[r²SCAN + Landauer transport] C at the Σ27 (115)[1-10] symmetric tilt grain boundary in fcc Cu, interstitial, 1.0 solute atoms per nm² (remark: this method missed its lab check on pure metals' clean boundaries; may depend on the cell's size; may not be converged; the boundary changed form in its last relaxation): ΔRA relative to the clean boundary = 0.115 fΩ m², ASR (area-specific resistance) = 0.236 fΩ m², mean probability of electron backscattering at the interface = 21.0 %, conductance per area from the Landauer formula = 0.8914 ×10¹⁵ S/m²
[PBEsol + Landauer transport] Co at the Σ7(321)[-111] symmetric tilt GB in fcc Rh, Rh-site substitution, solute areal density 1.23 nm⁻² (remark: the same calculation in r2SCAN missed its lab check on pure metals' clean boundaries; what a magnetic solute adds depends strongly on the functional; may not be converged): ΔRA relative to the clean boundary = -0.002 fΩ m², ASR (area-specific resistance) = 0.505 fΩ m², mean probability of electron backscattering at the interface = 53.7 %, conductance per area from the Landauer formula = 1.063 ×10¹⁵ S/m²
[PBEsol + Landauer transport] F segregated to the Σ7 (21-30)[0001] symmetric tilt GB in hexagonal close-packed Ru, Ru-site substitution, solute areal density 3.28 nm⁻² (remark: the same calculation in r2SCAN missed its lab check on pure metals' clean boundaries; the solute changed the boundary's structure): ΔRA relative to the clean boundary = 0.029 fΩ m², ASR (area-specific resistance) = 0.609 fΩ m², mean probability of electron backscattering at the interface = 47.0 %, conductance per area from the Landauer formula = 0.7723 ×10¹⁵ S/m²
[PBEsol + Landauer transport] S substituting for Al at the (211) twin boundary in θ-CuAl2, 2.71 solutes per nm² of boundary (remark: the same calculation in r2SCAN missed its lab check on pure metals' clean boundaries; may include another fault beside the boundary; may not be converged): ΔRA relative to the clean boundary = 0.271 fΩ m², ASR (area-specific resistance) = 1.14 fΩ m², mean probability of electron backscattering at the interface = 52.9 %, conductance per area from the Landauer formula = 0.4651 ×10¹⁵ S/m²
[LAK + Landauer transport] W at the Σ5 (001) twist grain boundary in bcc Mo, substituting for Mo, 2.01 solute atoms per nm² (remark: the same calculation in r2SCAN missed its lab check on pure metals' clean boundaries; the solute hardly binds there; the solute's site lies off the boundary plane; may not be converged): ΔRA relative to the clean boundary = 0.020 fΩ m², ASR (area-specific resistance) = 1.21 fΩ m², mean probability of electron backscattering at the interface = 59.2 %, conductance per area from the Landauer formula = 0.4884 ×10¹⁵ S/m²
[r²SCAN + Landauer transport] ruthenium on the Ni sublattice at the Σ3 (112)[1-10] symmetric tilt grain boundary in NiAl with the CsCl structure, 4.98 solutes per nm² of boundary (remark: this method missed its lab check on pure metals' clean boundaries; may not be converged): ΔRA relative to the clean boundary = 0.376 fΩ m², ASR (area-specific resistance) = 0.666 fΩ m², mean probability of electron backscattering at the interface = 41.1 %, conductance per area from the Landauer formula = 0.6166 ×10¹⁵ S/m²
[r²SCAN + Landauer transport] Cu substituting for Al at the Σ3 (112)[1-10] symmetric tilt grain boundary in L12 Al3Sc, 1.22 solutes per nm² of boundary (remark: this method missed its lab check on pure metals' clean boundaries; the solute hardly binds there; the solute's site lies off the boundary plane; may not be converged): ΔRA relative to the clean boundary = 0.2 fΩ m², ASR (area-specific resistance) = 1.98 fΩ m², mean probability of electron backscattering at the interface = 52.6 %, conductance per area from the Landauer formula = 0.2661 ×10¹⁵ S/m²
[LAK + Landauer transport] interstitial C solute at the asymmetric Σ75 CSL boundary (3 -4 0)/(2 -11 10) (misorientation angle 52.2°) in CsCl-structure RuAl, site ranked 40 of 125 by stability with a machine-learned interatomic potential (1 = most stable), 0.75 solute atoms/nm² (remark: the same calculation in r2SCAN missed its lab check on pure metals' clean boundaries; the solute changed the boundary's structure): ΔRA relative to the clean boundary = 0.309 fΩ m², ASR (area-specific resistance) = 1.72 fΩ m², average probability that an electron coming from the (3 -4 0) grain is reflected = 69.9 %, average probability that an electron coming from the (2 -11 10) grain is reflected = 70.1 %, conductance per area from the Landauer formula = 0.4066 ×10¹⁵ S/m²
[LAK + Landauer transport] interstitial C at the asymmetric 52.2° grain boundary (3 -4 0)/(2 -11 10) (Σ75) in fcc Ir, site ranked 51 of 160 from the most stable by a learned potential, 0.9 solute atoms per nm² (remark: the same calculation in r2SCAN missed its lab check on pure metals' clean boundaries): ΔRA relative to the clean boundary = 0.001 fΩ m², ASR (area-specific resistance) = 0.617 fΩ m², average probability that an electron coming from the (3 -4 0) grain is reflected = 55.5 %, average probability that an electron coming from the (2 -11 10) grain is reflected = 54.7 %, conductance per area from the Landauer formula = 0.8932 ×10¹⁵ S/m²
[LAK + Landauer transport] C54 TiSi2 (101) twin boundary with interstitial fluorine, solute density 1.24 per nm², axis labels chosen so that a < b < c (remark: the same calculation in r2SCAN missed its lab check on pure metals' clean boundaries; may not be converged): ΔRA relative to the clean boundary = 0.128 fΩ m², ASR (area-specific resistance) = 1.09 fΩ m², mean probability of electron backscattering at the interface = 41.4 %, conductance per area from the Landauer formula = 0.3792 ×10¹⁵ S/m²
[PBEsol + Landauer transport] substitutional Sn (Ni site) at the (110) twin boundary of NiSi in the MnP structure, 2.94 solutes per nm² of boundary (remark: the same calculation in r2SCAN missed its lab check on pure metals' clean boundaries; the solute changed the boundary's structure; may not be converged): ΔRA relative to the clean boundary = 0.44 fΩ m², ASR (area-specific resistance) = 1.59 fΩ m², mean probability of electron backscattering at the interface = 49.5 %, conductance per area from the Landauer formula = 0.3113 ×10¹⁵ S/m²